r2SCAN+rVV10 gives monoclinic (P21/c) ZrO2 (clamped to the polar phase's (111) plane at 0% biaxial strain, in its own lowest orientation) (remark: the monoclinic phase is strongly distorted) a volume per cation site of 35.61 Å³ and a mean in-plane stress (positive if tensile) of 3.1 GPa.

r2SCAN+rVV10 gives the antipolar Pbca phase of HfO$_{2}$ with Be substituted on 9.38% of the cation sites and 4.69% of the O sites vacant for charge compensation (stress-free, one quasi-random Hf29Be3O61 cell) a volume per cation site of 32.80 Å³.